{"compound": "Sn_4 cluster on the clean Ta-terminated θ-TaN(0001) surface", "system": "most stable structure located, not reacted with the substrate", "method": "RPBE", "remark": "the same calculation in r2SCAN+rVV10 missed its lab check; a larger cell may hold a lower, longer shape", "average adatom–adatom binding energy per atom of the cluster, isolated-adatom reference (positive = attractive) [eV]": 0.13, "energy required to detach a single atom from the cluster onto the bare surface as an isolated adatom [eV]": 0.03, "per-atom atomisation energy of the adsorbed cluster into gas-phase atoms, leaving the clean slab [eV]": 4.10, "dissociation energy into adsorbed 2-atom and 2-atom clusters [eV]": -0.05}
{"compound": "5-atom Cu nucleus on low-cristobalite SiO₂(101) covered with 4.9 NH₂ per nm²", "system": "most stable structure located, not reacted with the substrate", "method": "r²SCAN+rVV10", "remark": "this method missed its lab check; may include a change of the surface itself; the surface is metastable, as it has a lower form", "average adatom–adatom binding energy per atom of the cluster, isolated-adatom reference (positive = attractive) [eV]": 1.34, "energy required to detach a single atom from the cluster onto the bare surface as an isolated adatom [eV]": 1.60, "formation energy per atom relative to the bulk metal [eV]": 1.73, "per-atom atomisation energy of the adsorbed cluster into gas-phase atoms, leaving the clean slab [eV]": 2.40, "dissociation energy into adsorbed 3-atom and 2-atom clusters [eV]": 1.46}
{"compound": "In3 cluster on Co(0001)", "system": "most stable structure located, not reacted with the substrate", "method": "RPBE", "remark": "the same calculation in r2SCAN+rVV10 missed its lab check", "average adatom–adatom binding energy per atom of the cluster, isolated-adatom reference (positive = attractive) [eV]": 0.04, "energy required to detach a single atom from the cluster onto the bare surface as an isolated adatom [eV]": 0.08, "per-atom atomisation energy of the adsorbed cluster into gas-phase atoms, leaving the clean slab [eV]": 2.45}
{"compound": "monolayer MoSe₂ with an adsorbed Ni_6 cluster", "system": "most stable structure located, not reacted with the substrate", "method": "r²SCAN+rVV10", "remark": "this method missed its lab check", "average adatom–adatom binding energy per atom of the cluster, isolated-adatom reference (positive = attractive) [eV]": 0.23, "formation energy per atom relative to the bulk metal [eV]": 1.78, "per-atom atomisation energy of the adsorbed cluster into gas-phase atoms, leaving the clean slab [eV]": 3.07}
{"compound": "a 3-atom Sb cluster on monolayer WSe2", "system": "lowest form found, unreacted with the surface", "method": "PBEsol", "remark": "the same calculation in r2SCAN+rVV10 missed its lab check; a cluster changed between flat and heaped in this method", "average adatom–adatom binding energy per atom of the cluster, isolated-adatom reference (positive = attractive) [eV]": 1.93, "energy required to detach a single atom from the cluster onto the bare surface as an isolated adatom [eV]": 2.61, "per-atom atomisation energy of the adsorbed cluster into gas-phase atoms, leaving the clean slab [eV]": 2.17}
{"compound": "Ag6 cluster on Ru(0001)", "system": "most stable structure located, not reacted with the substrate", "method": "PBEsol", "remark": "the same calculation in r2SCAN+rVV10 missed its lab check", "average adatom–adatom binding energy per atom of the cluster, isolated-adatom reference (positive = attractive) [eV]": 0.19, "energy required to detach a single atom from the cluster onto the bare surface as an isolated adatom [eV]": 0.30, "formation energy per atom relative to the bulk metal [eV]": -0.06, "per-atom atomisation energy of the adsorbed cluster into gas-phase atoms, leaving the clean slab [eV]": 3.15, "dissociation energy into adsorbed 4-atom and 2-atom clusters [eV]": 0.46, "dissociation energy into adsorbed 3-atom and 3-atom clusters [eV]": 0.44}
{"compound": "2-atom Ag cluster on the bare GaAs(110) surface", "system": "most stable structure located, not reacted with the substrate", "method": "rev-vdW-DF2", "remark": "the same calculation in r2SCAN+rVV10 missed its lab check", "average adatom–adatom binding energy per atom of the cluster, isolated-adatom reference (positive = attractive) [eV]": 0.43, "energy required to detach a single atom from the cluster onto the bare surface as an isolated adatom [eV]": 0.86, "formation energy per atom relative to the bulk metal [eV]": 0.72, "per-atom atomisation energy of the adsorbed cluster into gas-phase atoms, leaving the clean slab [eV]": 2.04}
{"compound": "a 3-atom Ag cluster on TiN(111), with a full layer of F in the places of the next N", "system": "lowest form found, unreacted with the surface", "method": "r²SCAN+rVV10", "remark": "this method missed its lab check; an idealized termination", "average adatom–adatom binding energy per atom of the cluster, isolated-adatom reference (positive = attractive) [eV]": 1.02, "energy required to detach a single atom from the cluster onto the bare surface as an isolated adatom [eV]": 1.35, "formation energy per atom relative to the bulk metal [eV]": 1.94, "per-atom atomisation energy of the adsorbed cluster into gas-phase atoms, leaving the clean slab [eV]": 1.24}
{"compound": "a 6-atom Ru cluster on Mo(110)", "system": "lowest form found, unreacted with the surface", "method": "RPBE", "remark": "the same calculation in r2SCAN+rVV10 missed its lab check", "average adatom–adatom binding energy per atom of the cluster, isolated-adatom reference (positive = attractive) [eV]": 0.04, "energy required to detach a single atom from the cluster onto the bare surface as an isolated adatom [eV]": -0.02, "formation energy per atom relative to the bulk metal [eV]": 0.17, "per-atom atomisation energy of the adsorbed cluster into gas-phase atoms, leaving the clean slab [eV]": 5.81, "dissociation energy into adsorbed 4-atom and 2-atom clusters [eV]": 0.11, "dissociation energy into adsorbed 3-atom and 3-atom clusters [eV]": 0.10}
{"compound": "Au6 cluster on Ti(0001)", "system": "most stable structure located, not reacted with the substrate", "method": "PBEsol", "remark": "the same calculation in r2SCAN+rVV10 missed its lab check; the program warned about an electronic state; the slab's magnetism may be an artefact", "average adatom–adatom binding energy per atom of the cluster, isolated-adatom reference (positive = attractive) [eV]": -0.03, "energy required to detach a single atom from the cluster onto the bare surface as an isolated adatom [eV]": -0.07, "formation energy per atom relative to the bulk metal [eV]": -0.93, "per-atom atomisation energy of the adsorbed cluster into gas-phase atoms, leaving the clean slab [eV]": 4.66, "dissociation energy into adsorbed 4-atom and 2-atom clusters [eV]": -0.08, "dissociation energy into adsorbed 3-atom and 3-atom clusters [eV]": -0.12}
{"compound": "monolayer MoS₂ with an adsorbed Ag_4 cluster", "system": "most stable structure located, not reacted with the substrate", "method": "PBEsol", "remark": "the same calculation in r2SCAN+rVV10 missed its lab check", "average adatom–adatom binding energy per atom of the cluster, isolated-adatom reference (positive = attractive) [eV]": 0.88, "energy required to detach a single atom from the cluster onto the bare surface as an isolated adatom [eV]": 1.29, "formation energy per atom relative to the bulk metal [eV]": 1.39, "per-atom atomisation energy of the adsorbed cluster into gas-phase atoms, leaving the clean slab [eV]": 1.70, "dissociation energy into adsorbed 2-atom and 2-atom clusters [eV]": 1.37}
{"compound": "Mo_5 cluster on α-Al₂O₃(0001) hydroxylated with 15.3 bridging OH per nm²", "system": "most stable structure located, not reacted with the substrate", "method": "rev-vdW-DF2", "remark": "the same calculation in r2SCAN+rVV10 missed its lab check; rests on an intact structure that is metastable against reacting with the surface; the flat form may be barely stable, or a saddle; its magnetic state differs between methods; the flat form isn't level", "average adatom–adatom binding energy per atom of the cluster, isolated-adatom reference (positive = attractive) [eV]": 3.25, "energy required to detach a single atom from the cluster onto the bare surface as an isolated adatom [eV]": 4.72, "formation energy per atom relative to the bulk metal [eV]": 2.99, "per-atom atomisation energy of the adsorbed cluster into gas-phase atoms, leaving the clean slab [eV]": 3.77, "dissociation energy into adsorbed 3-atom and 2-atom clusters [eV]": 4.01}
{"compound": "Ru6 cluster on Pt(111)", "system": "most stable structure located, not reacted with the substrate", "method": "r²SCAN+rVV10", "remark": "this method missed its lab check; includes a change of the slab's own moment; the program warned about an electronic state", "average adatom–adatom binding energy per atom of the cluster, isolated-adatom reference (positive = attractive) [eV]": 0.57, "energy required to detach a single atom from the cluster onto the bare surface as an isolated adatom [eV]": 0.88}
{"compound": "5-atom gold cluster on the bare (001) face of β-Mo₂N", "system": "most stable structure located, not reacted with the substrate", "method": "RPBE", "remark": "the same calculation in r2SCAN+rVV10 missed its lab check", "average adatom–adatom binding energy per atom of the cluster, isolated-adatom reference (positive = attractive) [eV]": -0.06, "energy required to detach a single atom from the cluster onto the bare surface as an isolated adatom [eV]": 0.32, "formation energy per atom relative to the bulk metal [eV]": -0.39, "per-atom atomisation energy of the adsorbed cluster into gas-phase atoms, leaving the clean slab [eV]": 2.85, "dissociation energy into adsorbed 3-atom and 2-atom clusters [eV]": 1.60}
{"compound": "2-atom Re cluster on H-passivated Si(111) with one H per surface Si atom", "system": "best structure found, including reacted configurations", "method": "HSE06+D3(BJ)//r²SCAN+rVV10", "remark": "the same calculation in r2SCAN+rVV10 missed its lab check; it reacts with the surface, and a lower structure may well be missing; the program warned about an electronic state", "average adatom–adatom binding energy per atom of the cluster, isolated-adatom reference (positive = attractive) [eV]": 0.32}
{"compound": "3-atom Rh cluster on the bare AlN(101̄0) surface", "system": "most stable structure located, not reacted with the substrate", "method": "r²SCAN+rVV10", "remark": "this method missed its lab check", "average adatom–adatom binding energy per atom of the cluster, isolated-adatom reference (positive = attractive) [eV]": 0.64, "energy required to detach a single atom from the cluster onto the bare surface as an isolated adatom [eV]": 0.92, "formation energy per atom relative to the bulk metal [eV]": 1.78, "per-atom atomisation energy of the adsorbed cluster into gas-phase atoms, leaving the clean slab [eV]": 4.01}
{"compound": "a 2-atom In cluster on graphene", "system": "lowest form found, unreacted with the surface", "method": "PBEsol", "remark": "the same calculation in r2SCAN+rVV10 missed its lab check", "average adatom–adatom binding energy per atom of the cluster, isolated-adatom reference (positive = attractive) [eV]": 0.10, "energy required to detach a single atom from the cluster onto the bare surface as an isolated adatom [eV]": 0.20, "per-atom atomisation energy of the adsorbed cluster into gas-phase atoms, leaving the clean slab [eV]": 1.06}
{"compound": "3-atom Ta cluster on the bare GaN(101̄0) surface", "system": "most stable structure located, not reacted with the substrate", "method": "PBEsol", "remark": "the same calculation in r2SCAN+rVV10 missed its lab check; rests on an intact structure that is metastable against reacting with the surface; the flat form isn't level", "average adatom–adatom binding energy per atom of the cluster, isolated-adatom reference (positive = attractive) [eV]": 0.17, "energy required to detach a single atom from the cluster onto the bare surface as an isolated adatom [eV]": 0.95, "formation energy per atom relative to the bulk metal [eV]": 2.22, "per-atom atomisation energy of the adsorbed cluster into gas-phase atoms, leaving the clean slab [eV]": 6.71}
{"compound": "3-atom Sn cluster on bare NiSi(010), in the setting Pnma, whose b is the shortest axis", "system": "best structure found, including reacted configurations", "method": "r²SCAN+rVV10", "remark": "this method missed its lab check; may include a change of the surface itself; it reacts with the surface, and a lower structure may well be missing; the thin slab distorts; the surface is metastable, as it has a lower form", "average adatom–adatom binding energy per atom of the cluster, isolated-adatom reference (positive = attractive) [eV]": -0.14, "per-atom atomisation energy of the adsorbed cluster into gas-phase atoms, leaving the clean slab [eV]": 4.25}
{"compound": "Ru4 cluster on Cu(100)", "system": "most stable structure located, not reacted with the substrate", "method": "PBEsol", "remark": "the same calculation in r2SCAN+rVV10 missed its lab check", "average adatom–adatom binding energy per atom of the cluster, isolated-adatom reference (positive = attractive) [eV]": 1.50, "energy required to detach a single atom from the cluster onto the bare surface as an isolated adatom [eV]": 3.00, "formation energy per atom relative to the bulk metal [eV]": 1.75, "per-atom atomisation energy of the adsorbed cluster into gas-phase atoms, leaving the clean slab [eV]": 6.02, "dissociation energy into adsorbed 2-atom and 2-atom clusters [eV]": 2.77}
{"compound": "4-atom Ag cluster on the bare TiC(100) surface", "system": "most stable structure located, not reacted with the substrate", "method": "PBEsol", "remark": "the same calculation in r2SCAN+rVV10 missed its lab check", "average adatom–adatom binding energy per atom of the cluster, isolated-adatom reference (positive = attractive) [eV]": 0.55, "energy required to detach a single atom from the cluster onto the bare surface as an isolated adatom [eV]": 0.71, "formation energy per atom relative to the bulk metal [eV]": 0.72, "per-atom atomisation energy of the adsorbed cluster into gas-phase atoms, leaving the clean slab [eV]": 2.36, "dissociation energy into adsorbed 2-atom and 2-atom clusters [eV]": 1.24}
{"compound": "Nb_6 on monolayer h-BN", "system": "most stable structure located, not reacted with the substrate", "method": "r²SCAN+rVV10", "remark": "this method missed its lab check", "average adatom–adatom binding energy per atom of the cluster, isolated-adatom reference (positive = attractive) [eV]": 3.07, "energy required to detach a single atom from the cluster onto the bare surface as an isolated adatom [eV]": 3.86, "formation energy per atom relative to the bulk metal [eV]": 2.77, "per-atom atomisation energy of the adsorbed cluster into gas-phase atoms, leaving the clean slab [eV]": 3.99, "dissociation energy into adsorbed 4-atom and 2-atom clusters [eV]": 4.69, "dissociation energy into adsorbed 3-atom and 3-atom clusters [eV]": 3.25}
{"compound": "2-atom Rh cluster on the bare TaC(100) surface", "system": "most stable structure located, not reacted with the substrate", "method": "RPBE", "remark": "the same calculation in r2SCAN+rVV10 missed its lab check", "average adatom–adatom binding energy per atom of the cluster, isolated-adatom reference (positive = attractive) [eV]": 0.23, "energy required to detach a single atom from the cluster onto the bare surface as an isolated adatom [eV]": 0.45, "formation energy per atom relative to the bulk metal [eV]": 0.53, "per-atom atomisation energy of the adsorbed cluster into gas-phase atoms, leaving the clean slab [eV]": 4.46}
{"compound": "a 6-atom Rh cluster on monolayer WS2", "system": "lowest form found, unreacted with the surface", "method": "PBEsol", "remark": "the same calculation in r2SCAN+rVV10 missed its lab check", "average adatom–adatom binding energy per atom of the cluster, isolated-adatom reference (positive = attractive) [eV]": 1.00, "energy required to detach a single atom from the cluster onto the bare surface as an isolated adatom [eV]": 1.63, "formation energy per atom relative to the bulk metal [eV]": 2.11, "per-atom atomisation energy of the adsorbed cluster into gas-phase atoms, leaving the clean slab [eV]": 4.57, "dissociation energy into adsorbed 4-atom and 2-atom clusters [eV]": 2.13, "dissociation energy into adsorbed 3-atom and 3-atom clusters [eV]": 2.32}
{"compound": "monolayer MoTe₂ with an adsorbed W_2 cluster", "system": "most stable structure located, not reacted with the substrate", "method": "PBEsol", "remark": "the same calculation in r2SCAN+rVV10 missed its lab check; an atom lies within the surface; includes the cost of raising sunken adatoms to the surface; rests on an intact structure that is metastable against reacting with the surface", "average adatom–adatom binding energy per atom of the cluster, isolated-adatom reference (positive = attractive) [eV]": -1.77, "energy required to detach a single atom from the cluster onto the bare surface as an isolated adatom [eV]": -3.54}
{"compound": "a 6-atom Co cluster on bare WC(0001), ending in W", "system": "lowest form found, unreacted with the surface", "method": "RPBE", "remark": "the same calculation in r2SCAN+rVV10 missed its lab check; a larger cell may hold a lower, longer shape", "average adatom–adatom binding energy per atom of the cluster, isolated-adatom reference (positive = attractive) [eV]": 0.21, "energy required to detach a single atom from the cluster onto the bare surface as an isolated adatom [eV]": 0.55, "formation energy per atom relative to the bulk metal [eV]": 0.17, "per-atom atomisation energy of the adsorbed cluster into gas-phase atoms, leaving the clean slab [eV]": 4.18, "dissociation energy into adsorbed 4-atom and 2-atom clusters [eV]": 1.08, "dissociation energy into adsorbed 3-atom and 3-atom clusters [eV]": 0.72}
{"compound": "a 4-atom Sn cluster on bare tetragonal W2N(001), of the β-Mo2N type", "system": "lowest form found, unreacted with the surface", "method": "r²SCAN+rVV10", "remark": "this method missed its lab check; the slab's magnetism may be an artefact; the surface is metastable, as it has a lower form", "average adatom–adatom binding energy per atom of the cluster, isolated-adatom reference (positive = attractive) [eV]": -0.31, "per-atom atomisation energy of the adsorbed cluster into gas-phase atoms, leaving the clean slab [eV]": 4.63, "dissociation energy into adsorbed 2-atom and 2-atom clusters [eV]": 0.87}
{"compound": "a 3-atom Al cluster on Al(111)", "system": "lowest form found, unreacted with the surface", "method": "RPBE", "remark": "the same calculation in r2SCAN+rVV10 missed its lab check", "average adatom–adatom binding energy per atom of the cluster, isolated-adatom reference (positive = attractive) [eV]": 0.31, "energy required to detach a single atom from the cluster onto the bare surface as an isolated adatom [eV]": 0.59, "formation energy per atom relative to the bulk metal [eV]": 0.40, "per-atom atomisation energy of the adsorbed cluster into gas-phase atoms, leaving the clean slab [eV]": 2.76}
{"compound": "a 5-atom Ru cluster on monolayer 1T-SnS2", "system": "lowest form found, unreacted with the surface", "method": "rev-vdW-DF2", "remark": "the same calculation in r2SCAN+rVV10 missed its lab check; a much lower form may have been missed; rests on an intact structure that is metastable against reacting with the surface; a cluster reacted with the surface in this method; the flat form isn't level", "average adatom–adatom binding energy per atom of the cluster, isolated-adatom reference (positive = attractive) [eV]": -0.30, "energy required to detach a single atom from the cluster onto the bare surface as an isolated adatom [eV]": -1.80, "formation energy per atom relative to the bulk metal [eV]": 1.80, "per-atom atomisation energy of the adsorbed cluster into gas-phase atoms, leaving the clean slab [eV]": 5.36, "dissociation energy into adsorbed 3-atom and 2-atom clusters [eV]": 2.74}
{"compound": "W6 cluster on Ir(111)", "system": "most stable structure located, not reacted with the substrate", "method": "RPBE", "remark": "the same calculation in r2SCAN+rVV10 missed its lab check; a larger cell may hold a lower, longer shape", "average adatom–adatom binding energy per atom of the cluster, isolated-adatom reference (positive = attractive) [eV]": 0.32, "energy required to detach a single atom from the cluster onto the bare surface as an isolated adatom [eV]": 0.54, "formation energy per atom relative to the bulk metal [eV]": 1.20, "per-atom atomisation energy of the adsorbed cluster into gas-phase atoms, leaving the clean slab [eV]": 6.45, "dissociation energy into adsorbed 4-atom and 2-atom clusters [eV]": 1.49, "dissociation energy into adsorbed 3-atom and 3-atom clusters [eV]": 0.66}
{"compound": "Cu_2 cluster on the clean wurtzite ZnO(101̄0) surface", "system": "most stable structure located, not reacted with the substrate", "method": "r²SCAN+rVV10", "remark": "this method missed its lab check", "average adatom–adatom binding energy per atom of the cluster, isolated-adatom reference (positive = attractive) [eV]": 0.56, "energy required to detach a single atom from the cluster onto the bare surface as an isolated adatom [eV]": 1.13, "formation energy per atom relative to the bulk metal [eV]": 1.47, "per-atom atomisation energy of the adsorbed cluster into gas-phase atoms, leaving the clean slab [eV]": 2.67}
{"compound": "3-atom Ta cluster on the bare MgO(100) surface", "system": "most stable structure located, not reacted with the substrate", "method": "PBEsol", "remark": "the same calculation in r2SCAN+rVV10 missed its lab check", "average adatom–adatom binding energy per atom of the cluster, isolated-adatom reference (positive = attractive) [eV]": 2.74, "energy required to detach a single atom from the cluster onto the bare surface as an isolated adatom [eV]": 3.70, "formation energy per atom relative to the bulk metal [eV]": 3.98, "per-atom atomisation energy of the adsorbed cluster into gas-phase atoms, leaving the clean slab [eV]": 4.95}